DFT results

wurtzite aluminum nitride, Mg dopant on an Al site paired with a S dopant on a N site (MgAl–SN), charge +1, spin 1/2, about Cs symmetry, nucleus: N with 4 Al at 1.87 to 1.90 Å, 2.92 Å from the atom with the most spin, mean of 2 alike
functional: PBEsol on HSE06 geometries
¹⁴N isotropic hyperfine coupling constant: 0.80 MHz
axial part b of the ¹⁴N hyperfine interaction (A∥ = a_iso + 2b): 2.56 MHz
¹⁴N quadrupole coupling constant e²qQ/h: 0.13 MHz
atomic spin population (Voronoi partitioning): 0.048 electrons